Task: estimate the LDA result for La2YScO6 (space group Cm).
Answer: density 6.191 g/cm³, mean distance to the nearest neighbour 2.177 Å, lattice constant a 13.03 Å, lattice constant b 3.745 Å, lattice constant c 6.330 Å and β of the conventional cell 118.1 °

Task: estimate the PBEsol result for Ba3Sr2Ta2Nb2O15 (space group P3m1).
Answer: density 6.934 g/cm³, mean distance to the nearest neighbour 2.072 Å, lattice constant a 5.719 Å, lattice constant c 11.63 Å, mean distance from Ba to its 12 nearest neighbours 2.867 Å and mean distance from Sr to its 12 nearest neighbours 2.875 Å

Q: What does PBEsol give for MgCo6Si4Ge2 (space group P3m1)?
A: The density is 6.811 g/cm³, the mean distance to the nearest neighbour is 2.349 Å, the lattice constant a is 4.898 Å, the lattice constant c is 7.458 Å, the mean distance from Ge to its 6 nearest neighbours is 2.449 Å and the mean distance from Si to its 6 nearest neighbours is 2.375 Å.

Task: estimate the PBEsol result for Sc2InN3 (space group C2/m).
Answer: density 5.851 g/cm³, mean distance to the nearest neighbour 2.234 Å, lattice constant a 16.61 Å, lattice constant b 3.212 Å, lattice constant c 5.560 Å and β of the conventional cell 109.1 °

Task: estimate the PBEsol result for Sn2GeSiO8 (space group P2/m).
Answer: density 6.222 g/cm³, mean distance to the nearest neighbour 1.886 Å, lattice constant a 4.545 Å, lattice constant b 3.006 Å, lattice constant c 9.106 Å and β of the conventional cell 91.22 °

Measurements on TiB2 (P6/mmm) find a density of 4.5 g/cm³ (hexagonal, hP3).
Q: What does PBE give for hexagonal TiB2?
A: The density is 4.492 g/cm³, the mean distance to the nearest neighbour is 1.961 Å and the mean distance from Ti to its 12 nearest neighbours is 2.380 Å.

Q: What does LDA give for Hf2CN (space group C2/m)?
A: The density is 13.74 g/cm³, the mean distance to the nearest neighbour is 2.235 Å, the lattice constant a is 12.05 Å, the lattice constant b is 3.158 Å, the lattice constant c is 7.661 Å and the β of the conventional cell is 107.6 °.

Q: What does PBE+D3(BJ) give for In9Ga3Se6Te5S (space group P31m)?
A: The density is 5.393 g/cm³, the mean distance to the nearest neighbour is 2.661 Å, the lattice constant a is 7.070 Å, the lattice constant c is 16.97 Å, the mean distance from S to its 3 nearest neighbours is 2.535 Å and the mean distance from Te to its 3 nearest neighbours is 2.817 Å.

Task: estimate the PBE+D3(BJ) result for In3AlGa2S3Se3 (space group Cm).
Answer: density 4.634 g/cm³, mean distance to the nearest neighbour 2.490 Å, lattice constant a 6.588 Å, lattice constant b 11.41 Å, lattice constant c 16.09 Å and β of the conventional cell 90.00 °

Task: estimate the PBE result for L12 Pd3Pt.
Answer: density 13.93 g/cm³, mean distance to the nearest neighbour 2.788 Å, lattice constant a 3.943 Å, mean distance from Pt to its 12 nearest neighbours 2.788 Å and mean distance from Pd to its 12 nearest neighbours 2.788 Å

Q: What does PBEsol give for HfTi2N3 (space group R32)?
A: The density is 8.474 g/cm³, the mean distance to the nearest neighbour is 2.129 Å, the lattice constant a is 5.107 Å, the lattice constant c is 8.229 Å, the mean distance from Ti to its 6 nearest neighbours is 2.177 Å and the mean distance from Hf to its 6 nearest neighbours is 2.206 Å.

Task: estimate the PBEsol result for AlIn2GaO6 (space group R3).
Answer: density 6.454 g/cm³, mean distance to the nearest neighbour 1.976 Å, lattice constant a 5.232 Å, lattice constant c 13.75 Å, mean distance from In to its 6 nearest neighbours 2.180 Å and mean distance from Al to its 6 nearest neighbours 1.949 Å

Task: estimate the PBEsol result for KAgAlF5 (space group Pmmm).
Answer: density 3.742 g/cm³, mean distance to the nearest neighbour 2.035 Å, lattice constant a 3.647 Å, lattice constant b 5.501 Å, lattice constant c 5.949 Å and mean distance from K to its 10 nearest neighbours 2.835 Å

Q: What does PBEsol give for CsRbPtCl6 (space group F-43m)?
A: The density is 4.098 g/cm³, the mean distance to the nearest neighbour is 2.596 Å, the lattice constant a is 10.05 Å, the mean distance from Cs to its 12 nearest neighbours is 3.558 Å and the mean distance from Rb to its 12 nearest neighbours is 3.558 Å.

Q: What does r²SCAN+D3(BJ) give for In3GaTe2SeS (space group Cm)?
A: The density is 5.277 g/cm³, the mean distance to the nearest neighbour is 2.628 Å, the lattice constant a is 17.24 Å, the lattice constant b is 4.072 Å, the lattice constant c is 7.066 Å and the β of the conventional cell is 98.06 °.

Q: What does PBE give for BaSrTi2O6 (space group Imm2)?
A: The density is 5.351 g/cm³, the mean distance to the nearest neighbour is 2.061 Å, the lattice constant a is 5.694 Å, the lattice constant b is 7.924 Å, the lattice constant c is 5.732 Å and the mean distance from Ba to its 12 nearest neighbours is 2.840 Å.

In experiments on HfMn2 (P63/mmc), a = 5.007, c = 8.237 Å (MgZn2 type (C14)).
Q: What does PBEsol give for HfMn2 (space group P63/mmc)?
A: The density is 11.83 g/cm³, the mean distance to the nearest neighbour is 2.531 Å, the lattice constant a is 4.830 Å, the lattice constant c is 8.015 Å and the mean distance from Hf to its 16 nearest neighbours is 2.875 Å.

Experiment gives YAlO3 (orthorhombic perovskite, Pnma) a density of 5.35 g/cm³.
Task: estimate the PBEsol result for YAlO3 (space group R-3c).
Answer: density 5.417 g/cm³, mean distance to the nearest neighbour 1.956 Å, lattice constant a 5.257 Å, lattice constant c 12.60 Å and mean distance from Y to its 3 nearest neighbours 2.230 Å

Task: estimate the PBE+D3(BJ) result for InGaSe2 (space group Pm).
Answer: density 5.316 g/cm³, mean distance to the nearest neighbour 2.509 Å, lattice constant a 6.762 Å, lattice constant b 3.887 Å, lattice constant c 8.441 Å and β of the conventional cell 105.3 °

Q: What does PBE give for ZrHO (space group F-43m)?
A: The density is 5.674 g/cm³, the mean distance to the nearest neighbour is 2.175 Å, the mean distance from H to its 4 nearest neighbours is 2.175 Å and the mean distance from O to its 4 nearest neighbours is 2.175 Å.

Task: estimate the PBE result for V2CoNiSi8 (space group C2/m).
Answer: density 4.358 g/cm³, mean distance to the nearest neighbour 2.336 Å, lattice constant a 14.88 Å, lattice constant b 3.641 Å, lattice constant c 6.312 Å and β of the conventional cell 98.13 °

Task: estimate the PBE result for Na2In3Sn3 (space group Pmmm).
Answer: density 5.830 g/cm³, mean distance to the nearest neighbour 3.316 Å, lattice constant a 4.663 Å, lattice constant b 4.716 Å, lattice constant c 9.670 Å and mean distance from Sn to its 12 nearest neighbours 3.350 Å

Q: What does r2SCAN give for Ti2RuCN2 (space group Imm2)?
A: The density is 6.639 g/cm³, the mean distance to the nearest neighbour is 2.055 Å and the mean distance from Ru to its 6 nearest neighbours is 2.204 Å.

Q: What does PBEsol give for NaLiTa2O6 (space group R3)?
A: The density is 6.745 g/cm³, the mean distance to the nearest neighbour is 1.986 Å, the lattice constant a is 5.284 Å, the lattice constant c is 14.90 Å and the mean distance from Ta to its 3 nearest neighbours is 1.920 Å.

Q: What does PBE give for Be10ZnCdO12 (space group P1)?
A: The density is 3.925 g/cm³, the mean distance to the nearest neighbour is 1.676 Å, the lattice constant a is 5.389 Å, the lattice constant b is 5.389 Å, the lattice constant c is 7.686 Å and the mean distance from Zn to its 4 nearest neighbours is 1.964 Å.

Q: What does PBEsol give for Ti2Nb2Co3Ru (space group Fmmm)?
A: The density is 8.396 g/cm³, the mean distance to the nearest neighbour is 2.615 Å, the lattice constant a is 6.051 Å, the lattice constant b is 8.535 Å, the lattice constant c is 8.570 Å and the mean distance from Ru to its 8 nearest neighbours is 2.619 Å.

Q: What does PBEsol give for HfZrGe2O8 (space group I-4m2)?
A: The density is 6.467 g/cm³, the mean distance to the nearest neighbour is 1.811 Å, the lattice constant a is 6.678 Å, the lattice constant c is 6.253 Å and the mean distance from Ge to its 4 nearest neighbours is 1.750 Å.

In experiments on FeCo (Pm-3m), the density is 8.2 g/cm³ (wairauite).
Q: What does PBE give for B2 FeCo?
A: The density is 8.308 g/cm³, the mean distance to the nearest neighbour is 2.461 Å, the mean distance from Fe to its 8 nearest neighbours is 2.461 Å and the mean distance from Co to its 8 nearest neighbours is 2.461 Å.

Experiment gives GeO2 (P41212) a = 4.99, c = 7.06 Å (α-cristobalite type). Experiment gives GeO2 (amorphous, vitreous) a density of 3.637 g/cm³ (298 K).
Task: estimate the PBE result for α-cristobalite GeO2.
Answer: density 3.664 g/cm³, mean distance to the nearest neighbour 1.765 Å, lattice constant a 5.096 Å, lattice constant c 7.305 Å and mean distance from Ge to its 4 nearest neighbours 1.767 Å

Task: estimate the PBEsol result for TeSe7 (space group Pm-3m).
Answer: density 6.176 g/cm³, mean distance to the nearest neighbour 2.838 Å, lattice constant a 5.677 Å, mean distance from Te to its 6 nearest neighbours 2.838 Å and mean distance from Se to its 6 nearest neighbours 2.838 Å

Q: What does PBE give for YAl3N4 (space group Cmmm)?
A: The density is 4.626 g/cm³, the mean distance to the nearest neighbour is 2.093 Å, the lattice constant a is 6.141 Å, the lattice constant b is 8.571 Å, the lattice constant c is 3.081 Å and the mean distance from Al to its 6 nearest neighbours is 2.129 Å.

Task: estimate the PBE result for ordered Al0.25Ga0.75N (space group P-43m).
Answer: density 5.284 g/cm³, mean distance to the nearest neighbour 1.931 Å, lattice constant a 4.511 Å, mean distance from Al to its 4 nearest neighbours 1.908 Å and mean distance from Ga to its 4 nearest neighbours 1.969 Å